Calculated properties

| Compound | Space group | Case | Theory | Result | lab value |
|---|---|---|---|---|---|
| NaLiTa2S4 (sodium lithium tantalum sulfide) | Pnnm, No. 58 | - | r²SCAN | density 6.42 g/cm³; energy above competing phases 19 meV/atom; cohesive energy 5.19 eV/atom | - |
| BaZnGa | Pmma | - | r²SCAN | energy above competing phases 39 meV/atom | - |
| titanium dioxide-II | Pbcn, No. 60 | - | HSE06 | magnetic moment 0.0 μB/atom | - |
| MgF2·4H2O | C2/m | - | r2SCAN+D3 | formation energy -1.6 eV/atom | - |
| LaPrFe2O6 (lanthanum praseodymium iron oxide) | Pmc21, No. 26 | - | r2SCAN+U | bulk modulus 178 GPa | - |
| RhSbO4 | I41md, No. 109 | - | r²SCAN | electronic permittivity by r2SCAN 6.72 | - |
| KMn2O4 | P1 | - | r2SCAN+U | formation energy -2.0 eV/atom | - |
| AgBr2 | I-4 | - | HSEsol | formation energy -0.2 eV/atom | - |
| K2PdAs2 (potassium palladium arsenide) | Cmcm, No. 63 | (0 1 0) surface plane | HSE06, with the vacuum from r2SCAN | ionisation energy by HSE06 2.45 eV; electron affinity by HSE06 0.84 eV | - |
| antimony trifluoride | P63, No. 173 | - | r2SCAN+D3 | density 4.35 g/cm³; energy above competing phases 38 meV/atom | SbF3 (orthorhombic, Ama2): density 4.38 g/cm³ (298 K) |
| Ta2CTe2 | P-3m1 | - | r2SCAN+rVV10 | formation energy -0.6 eV/atom | - |
| Pr2Fe2O3S2 | I4/mmm, No. 139 | - | r²SCAN | volume 16 Å³/atom | - |
| TlFe2VS4 | Cm | - | r2SCAN+rVV10 | volume 24 Å³/atom | - |
| Sr2BiH (strontium bismuth hydride) | P4/nmm, No. 129 | - | r²SCAN | volume 28 Å³/atom | - |
| HgPt(CN)2 | Immm, No. 71 | - | r2SCAN+D4 | density 8.11 g/cm³; states at Fermi level 0.16 per eV per atom | - |
| (SeCl3)(SeO3Cl) | P3, No. 143 | - | r2SCAN+D4 | magnetic moment 0.0 μB/atom | - |